Calculated properties

PBEsol on HSE06 geometries run on monoclinic zirconium dioxide, pair made of a substitutional Nb impurity at the Zr site and a substitutional Sc impurity at the Zr site, charge -1, spin 1/2, about C1 symmetry, nucleus: Zr with 7 O at 2.04 to 2.29 Å, 3.41 Å from the atom with the most spin (remark: hardly checked against measurements for such a metal; the isotropic part is numerically unsure by about 3 MHz; the isotropic part lacks core polarization) finished: ⁹¹Zr isotropic hyperfine coupling constant = -16.8 MHz